{"compound": "Ga5As4Sb", "space_group": "R3m", "system": "at 3 GPa", "method": "PBEsol", "wavenumber of the lowest-lying optical phonon at the Brillouin zone centre (negative if imaginary) [cm^-1]": 35.55}
{"compound": "CdMg3Se2STe", "space_group": "Cm", "method": "PBEsol", "wavenumber of the lowest-lying optical phonon at the Brillouin zone centre (negative if imaginary) [cm^-1]": 52.18, "mean clamped-ion dielectric constant": 5.473, "long-wavelength index of refraction (isotropic average)": 2.340}